First-principles data

AlGeO3 [P-31m] by DFT (PBEsol) -> volume 12 Å³ per atom
rhombohedral Na1 Pt2 Se3 [R$\bar{3}$m] by vdW-DF2 -> volume 25 Å³ per atom
tetragonal Ag5 Br1 F4 [I4/m] by DFT (PBEsol) -> computed band gap 0.0 eV
tetragonal Cs4 Li4 Se1 Te3 [I4mm] by PET-MAD-S 1.6 (machine-learned potential) -> volume 34 Å³ per atom